Simulation summary

With r²SCAN+rVV10, we obtain for As3BrHg2 in C2/c, no. 15 a second-order elastic constant C46 of -9.5 GPa.
Calculations on BaCrMg2N4 in Pmn2_1, no. 31 with r²SCAN yield a second-order elastic constant C44 of 23.6 GPa, a second-order elastic constant C55 of 56.7 GPa and a second-order elastic constant C66 of 58.1 GPa.